{"formula": "4-atom In cluster adsorbed on Si(111) whose top Si atoms each carry one CH3", "case": "unreacted with the surface", "xc": "rev-vdW-DF2", "remark": "the same calculation in r2SCAN+rVV10 missed its lab check", "relative energy of the upright or heaped isomer with respect to the flat-lying isomer [eV]": 0.19}
{"formula": "Fe_2/h-BN monolayer", "case": "unreacted with the surface", "xc": "rev-vdW-DF2", "remark": "the same calculation in r2SCAN+rVV10 missed its lab check", "relative energy of the upright or heaped isomer with respect to the flat-lying isomer [eV]": -0.05}
{"formula": "Ni_2 cluster supported on a MoTe2 monolayer", "case": "unreacted with the surface", "xc": "DFT (PBEsol)", "remark": "the same calculation in r2SCAN+rVV10 missed its lab check; an atom lies within the surface; rests on an intact structure that is metastable against reacting with the surface; the flat form isn't level", "relative energy of the upright or heaped isomer with respect to the flat-lying isomer [eV]": -0.08}
{"formula": "Fe_4 cluster supported on a MoSe2 monolayer", "case": "unreacted with the surface", "xc": "rev-vdW-DF2", "remark": "the same calculation in r2SCAN+rVV10 missed its lab check; rests on an intact structure that is metastable against reacting with the surface; the flat form isn't level", "relative energy of the upright or heaped isomer with respect to the flat-lying isomer [eV]": -0.58}
{"formula": "a 6-atom Nb cluster on bare β-Si3N4(0001)", "case": "unreacted with the surface", "xc": "rev-vdW-DF2", "remark": "the same calculation in r2SCAN+rVV10 missed its lab check; an atom lies within the surface; the surface is metastable, as it has a lower form; the flat form isn't level", "relative energy of the upright or heaped isomer with respect to the flat-lying isomer [eV]": -0.34}
{"formula": "Fe_4 cluster adsorbed on the α-cristobalite SiO2(101) surface at a coverage of 4.9 single silanols/nm²", "case": "unreacted with the surface", "xc": "DFT (PBEsol)", "remark": "the same calculation in r2SCAN+rVV10 missed its lab check; may include a change of the surface itself; rests on an intact structure that is metastable against reacting with the surface", "relative energy of the upright or heaped isomer with respect to the flat-lying isomer [eV]": -0.78}
{"formula": "Fe_4 cluster supported on a WS2 monolayer", "case": "unreacted with the surface", "xc": "HSE06+D3(BJ)//r2SCAN+rVV10", "remark": "the same calculation in r2SCAN+rVV10 missed its lab check; the flat form isn't level", "relative energy of the upright or heaped isomer with respect to the flat-lying isomer [eV]": -0.14}
{"formula": "3-atom Sn cluster on TiN(111) terminated by a complete F layer at the positions of the next N layer", "case": "unreacted with the surface", "xc": "r2SCAN+rVV10", "remark": "this method missed its lab check; an idealized termination", "relative energy of the upright or heaped isomer with respect to the flat-lying isomer [eV]": 0.08}